formula, symmetry, theory, shear modulus (VRH average) [GPa], E_Hill [GPa], Poisson's ratio (Hill), isotropic aggregate VP [km s⁻¹], isotropic aggregate VS [km s⁻¹], ΘD (elastic) [K]
orthorhombic RbCa2Cl5, Immm, PET-OMAD-S+D3(BJ) (machine-learned potential), 15.82, 40.57, 0.282, 4.284, 2.360, 267.6